Simulation summary

At the HSE06 level, N-decorated O vacancy near the interface of amorphous HfO2 on amorphous In3GaZn2O8 (at a depth of 0.0 Å in amorphous HfO2 from interface 2) (remark: one site in one model; a metastable level; the glass itself may hold the carrier; includes a wider rearrangement of the stack; this method missed its lab check) shows a thermodynamic charge-state transition energy (+1/0) measured from the valence band top of amorphous In3GaZn2O8 of 2.20 eV. At the r2SCAN level, H-decorated O vacancy near the interface of amorphous Al2O3 on amorphous In3GaZn2O8 (at a depth of 1.3 Å in amorphous In3GaZn2O8 from interface 1) (remark: one site in one model; a metastable level in HSE06; the glass itself may hold the carrier; the passivant doesn't stay bonded at the defect; the same calculation in HSE06 missed its lab check) shows a thermodynamic charge-state transition energy (+2/+1) measured from the valence band top of amorphous In3GaZn2O8 of 1.02 eV.